{"compound": "CaCd3O4", "space_group": "Pm-3m", "method": "PBE+D3", "remark": "doubtful: it includes the strain energy of another functional's geometry", "energy of mixing from CdO and CaO in the Fm-3m structure [meV/atom]": -4.693}